| Compound | Symmetry | Method | Remark | Heat of formation [eV atom⁻¹] |
|---|---|---|---|---|
| GeSb₂Se₄ | I4̄m2 | DFT (r2SCAN) | doubtful: it includes the strain energy of another functional's geometry | -0.14 |